Calculated properties

Q: What does r2SCAN meta-GGA give for Cl-doped Σ13 (320)[001] symmetric tilt grain boundary in fcc Cu (solute at the most compressed Cu site of the GB, 1 atom per 0.69 nm²) (remark: this method missed its lab check)?
A: The impurity segregation energy with respect to the substitutional position in bulk Cu (negative = attractive) is -0.98 eV.